Calculated properties

In2O3 (Ia-3) doped with cerium to 9.5×10²⁰ cm⁻³ (3.12% of the indium sites), periodically repeated neutral dopants, site with 6 O neighbors and point symmetry 2, r2SCAN lattice constants of the pristine host, no SOC
functional: TASK on r2SCAN geometries
remark: not checked against measurements; another form is close in energy, and other methods may prefer it; dopant states pin the Fermi level, so the carrier count is an estimate
mean energy of the minority-spin Ce f level in the conduction band (above the valence band edge): 4.81 eV
bottom of the minority-spin Ce f level in the conduction band (above the valence band edge): 4.63 eV
top of the minority-spin Ce f level in the conduction band (above the valence band edge): 5.14 eV
filling of the minority-spin Ce f level in the conduction band: 0.0 %
share on Ce of the minority-spin Ce f level in the conduction band: 88 %

SiH3(ads) on TaSi2(10-12) (Si-term., 7.9 CH3O/nm² preadsorbed), lateral cell area: 1.53 nm²
functional: rev-vdW-DF2
remark: the surface itself rearranges; the layer rearranges into a lower form than its reference; the layer has a lower arrangement that the search missed; the search may have missed a lower arrangement of the layer; may include a further rebuilding of the surface
shortest bond from adsorbate Si to surface Si: 2.39 Å
longest Si-H bond length within the adsorbate: 1.51 Å

cubic diamond (carbon), Mg_C-Be_C, charge -1, spin 1/2, about Cs symmetry, nucleus: C with 4 C at 1.53 to 1.55 Å, 2.37 Å from the atom with the most spin
functional: HSE06
isotropic ¹³C hyperfine coupling a: 25.8 MHz
axial ¹³C hyperfine coupling b (A∥ = a + 2b): 4.29 MHz
net spin on the atom (in its Voronoi cell): 0.032 electrons
net s spin on the atom (in its PAW sphere): 0.004 electrons
net p spin on the atom (in its PAW sphere): 0.021 electrons

cobalt aluminide (Pm-3m), Ar_i, in equilibrium with argon at 1 bar, assuming no compound precipitates
functional: r2SCAN+rVV10 on rescaled r2SCAN geometries
remark: not checked against measurements; run without spin, though r2SCAN would give the crystal moments; the small cell strains the interstitial, raising its energy
log10 of the solubility in Ar atoms per host atom (100 °C): -195.8
log10 of the solubility in Ar atoms per host atom (400 °C): -111.5
log10 of the solubility in Ar atoms per host atom (800 °C): -72.3

ruthenium monosilicide (Pm-3m), Pt diffusion by exchange with a vacancy, substitutional on the Si site, paired with V_Si
functional: PBEsol on r2SCAN geometries
remark: not checked against measurements; an upper bound; activation energies built on it missed their lab check
migration barrier (in all three dimensions): 2.65 eV
top of the highest hop in which the guest moves (above the lowest guest-vacancy pair): 1.56 eV

surface reaction AlF(ads) + H(ads) → Al(ads) + HF(ads) on Al-terminated Ni2Al3(10-11)
functional: harmonic transition-state theory on optB88-vdW//rev-vdW-DF2
remark: the same calculation in rev-vdW-DF2 missed its lab check on barriers; a lower path, on which other bonds change too, may exist
log10 of the forward rate constant in s⁻¹ (200 °C, per site at unit coverages): -15.4
log10 of the forward rate constant in s⁻¹ (300 °C, per site at unit coverages): -10.5
log10 of the forward rate constant in s⁻¹ (400 °C, per site at unit coverages): -7.0
log10 of the backward rate constant in s⁻¹ (300 °C, per site at unit coverages): 7.9

bare Cu(111), ordered monolayer of the carboxylic acid C8H8O2 (R-COOH → RCOO* + ½ H2, R = benzyl)
functional: r2SCAN+rVV10 on rev-vdW-DF2 geometries
remark: not checked against measurements; a small difference, which magnifies errors
reaction energy per added molecule (on going from 3.64 to 4.55 per nm², negative if favourable): -1.4 eV
reaction energy per added molecule (on going from 4.55 to 5.21 per nm², negative if favourable): 1.3 eV

hydroxyl-covered monoclinic ZrO2(-111) with a bridging OH density of 4.5 × 10¹⁴ cm⁻², surface Zr atom (bonded to 6 O, and to N of the adsorbate; 1.1 Å below the adsorbate-free surface's top heavy atom) beside intact adsorbed Zr(NMe2)4, θ = 0.75 nm⁻²
functional: r2SCAN ΔSCF on r2SCAN+rVV10 geometries
remark: its lab check passed, but had no case like this; its calibration, in a metal, may not carry over; a bond of the surface opens; less sure for a transition metal in a compound
core-level Zr 3d5/2 binding energy (from the vacuum level of the adsorbate-free surface, calibrated to one measured line): 186.34 eV

3C-gallium(III) phosphide, Au_Ga, lowest-energy structure taken separately for each charge
functional: DD-r2SCAN
remark: not checked against measurements
transition level above valence band (-1/-2): 1.06 eV
pressure coefficient of the transition level's height above the valence band (-1/-2): 6 meV/GPa
pressure coefficient of the transition level's depth below the conduction band (-1/-2): -24 meV/GPa

alpha-Al2O3 (R-3c), vacancy of O next to a vacancy of O, net spin 1 μB at charge +1 and 0 μB at charge 0
functional: r2SCAN + one-dimensional multiphonon theory with HSE06 coupling
remark: other routes probably dominate; such values missed their lab check badly, and real capture can be far faster
direct multiphonon capture cross-section at 300 K (hole capture at charge 0): 3.4e-24 cm²

baddeleyite-type hafnium dioxide, Bi_Hf, charge 0, spin 1/2, about C1 symmetry, nucleus: Bi with 7 O at 2.12 to 2.41 Å, part of the defect and with the most spin
functional: PBEsol on HSE06 geometries
remark: this charge is never the stable one; the isotropic part lacks core polarization
isotropic ²⁰⁹Bi hyperfine coupling a: 25305 MHz
axial ²⁰⁹Bi hyperfine coupling b (A∥ = a + 2b): 21.1 MHz

α-cristobalite SiO2(101) with 4.9 F per nm², ligand transfer F* + CH3COOH → CH3COO* + HF, which hands CH3COO to a top Si atom (originally bonded to 3 O and 1 F), 1.63 nm² cell
functional: r2SCAN+rVV10
remark: this method missed its lab check on barriers
activation barrier (from the adsorbed state): 0.97 eV
transition-state energy (relative to the separated reactants): 0.43 eV
reverse barrier (from the adsorbed products): 0.50 eV
overall barrier (largest rise from any state to a later one, desorption included): 1.04 eV